PET-OMAD-S (machine-learned potential) run on SnSi2Ge3 in No. 31 finished: lowest optical phonon at the zone centre (negative if imaginary) = 38.44 cm⁻¹
SevenNet-0 (machine-learned potential) run on WMo6 in No. 148 finished: lowest optical phonon at the zone centre (negative if imaginary) = 79.12 cm⁻¹
DFT (LDA) run on ZrSnSe4 in P2/m finished: lowest optical phonon at the zone centre (negative if imaginary) = 37.79 cm⁻¹
SevenNet-0 (machine-learned potential) run on CrPAs in C2/m (remark: doubtful: it relaxed to a cell whose proportions differ from the given one's by over 8%) finished: lowest optical phonon at the zone centre (negative if imaginary) = 47.81 cm⁻¹
DFT-PBEsol run on Ta2Nb2C3 in No. 160 finished: lowest optical phonon at the zone centre (negative if imaginary) = 74.49 cm⁻¹
Stillinger-Weber (force field) run on Zn5S2SeTe2 in No. 44 finished: lowest optical phonon at the zone centre (negative if imaginary) = 46.86 cm⁻¹
PET-MAD-S 1.6 (machine-learned potential) run on copper indium telluride in No. 156 finished: lowest optical phonon at the zone centre (negative if imaginary) = 31.46 cm⁻¹
PBE+D3(BJ) run on BiSb3Se2Te4 in No. 8 finished: lowest optical phonon at the zone centre (negative if imaginary) = 41.73 cm⁻¹
PET-OMat-S (machine-learned potential) run on CrMoN2 in No. 194 finished: lowest optical phonon at the zone centre (negative if imaginary) = 106.1 cm⁻¹
PET-OMAD-S (machine-learned potential) run on TiNbAl6 in No. 12 finished: lowest optical phonon at the zone centre (negative if imaginary) = 162.4 cm⁻¹
PET-MAD-S 1.6 (machine-learned potential) run on Hf2Nb3 in No. 69 finished: lowest optical phonon at the zone centre (negative if imaginary) = -49.11 cm⁻¹
DFT-PBEsol run on Ti2SiGe in No. 187 finished: lowest optical phonon at the zone centre (negative if imaginary) = 179.6 cm⁻¹
DFT-PBEsol run on RbBa2PCl2 in P-6m2 finished: lowest optical phonon at the zone centre (negative if imaginary) = 36.25 cm⁻¹, mean electronic relative permittivity = 4.740
DFT-PBEsol run on NbW4 in No. 139 finished: lowest optical phonon at the zone centre (negative if imaginary) = 108.1 cm⁻¹
PET-OMat-S (machine-learned potential) run on In5P3As2 in No. 160 finished: lowest optical phonon at the zone centre (negative if imaginary) = 33.82 cm⁻¹
MACE-MPA-0 (machine-learned potential) run on PdNiSi2 in No. 31 finished: lowest optical phonon at the zone centre (negative if imaginary) = 99.14 cm⁻¹